Within r²SCAN+rVV10, Pb3Er8Bi5Te24 [Cm] is found to have a ρ_calc of 7.44 g cm⁻³, a formation energy with respect to competing phases of 56 meV/atom and a density of states at the Fermi level of 0.30 per eV per atom. Within r²SCAN+rVV10, Cu3Mg2SbO6 [C2/m] is found to have a ρ_calc of 5.40 g cm⁻³, a formation energy with respect to competing phases of -11 meV/atom and a cohesive energy E_c of 4.73 eV atom⁻¹. In the lab, LaP3O9 (amorphous) shows a density of 3.26 g/cm³ (melt-quenched glass). LaP3O9 (lanthanum metaphosphate) [C222_1] was studied in r²SCAN, where its ρ_calc equals 3.42 g cm⁻³, its formation energy with respect to competing phases equals -10 meV/atom and its cohesive energy E_c equals 5.78 eV atom⁻¹. Within r²SCAN, Ba17Hf18N36 [P4mm] is found to have a ρ_calc of 7.80 g cm⁻³, a formation energy with respect to competing phases of 47 meV/atom, a cohesive energy E_c of 6.05 eV atom⁻¹ and a density of states at the Fermi level of 0.25 per eV per atom. ordered BeGe0.5Si0.5N2 [Pc] was studied in r²SCAN, where its ρ_calc equals 4.12 g cm⁻³, its formation energy with respect to competing phases equals 3 meV/atom and its cohesive energy E_c equals 5.47 eV atom⁻¹. Within r²SCAN, Ni2AuSn4 [R-3m] is found to have a ρ_calc of 9.51 g cm⁻³, a formation energy with respect to competing phases of -8 meV/atom, a cohesive energy E_c of 3.86 eV atom⁻¹ and a density of states at the Fermi level of 0.36 per eV per atom. Within r²SCAN, SrTh2ON2 [I4/mmm] is found to have a ρ_calc of 9.60 g cm⁻³, a formation energy with respect to competing phases of 81 meV/atom, a cohesive energy E_c of 6.41 eV atom⁻¹ and a density of states at the Fermi level of 0.25 per eV per atom. Ca6ZrO8 [Fmmm] was studied in r²SCAN, where its ρ_calc equals 3.60 g cm⁻³, its formation energy with respect to competing phases equals 43 meV/atom and its cohesive energy E_c equals 6.03 eV atom⁻¹. Within r²SCAN+rVV10, RbCuSiS3 [C2/m] is found to have a ρ_calc of 2.96 g cm⁻³, a formation energy with respect to competing phases of 68 meV/atom and a cohesive energy E_c of 4.05 eV atom⁻¹. Within r²SCAN+rVV10, Y4Ge3 [I-43d] is found to have a ρ_calc of 5.56 g cm⁻³, a formation energy with respect to competing phases of -31 meV/atom, a cohesive energy E_c of 5.25 eV atom⁻¹ and a density of states at the Fermi level of 0.06 per eV per atom. Experiment gives InTeI (monoclinic, P21/c) a density of 5.07 g/cm³ (experimental density, not X-ray). Within r²SCAN+rVV10, InTeI [Pmn2_1] is found to have a ρ_calc of 5.22 g cm⁻³, a formation energy with respect to competing phases of -19 meV/atom and a cohesive energy E_c of 2.73 eV atom⁻¹. Within r²SCAN, YCo2B4 [Immm] is found to have a ρ_calc of 6.03 g cm⁻³, a formation energy with respect to competing phases of 238 meV/atom, a cohesive energy E_c of 5.75 eV atom⁻¹ and a density of states at the Fermi level of 0.35 per eV per atom. Within r²SCAN, Ba6Sr4V6O25 [P1] is found to have a ρ_calc of 4.47 g cm⁻³, a formation energy with respect to competing phases of 25 meV/atom and a cohesive energy E_c of 6.00 eV atom⁻¹. TlCdClF2 [P4mm] was studied in r²SCAN+rVV10, where its ρ_calc equals 6.26 g cm⁻³, its formation energy with respect to competing phases equals 60 meV/atom and its cohesive energy E_c equals 3.27 eV atom⁻¹. Within r²SCAN+D4, BiSb4Te2 [P-3m1] is found to have a ρ_calc of 6.91 g cm⁻³, a formation energy with respect to competing phases of 4 meV/atom and a density of states at the Fermi level of 0.04 per eV per atom. Ti2Nb4N3Cl4F2 [C2/m] was studied in r²SCAN+D4, where its ρ_calc equals 4.86 g cm⁻³, its formation energy with respect to competing phases equals 141 meV/atom and its density of states at the Fermi level equals 0.31 per eV per atom.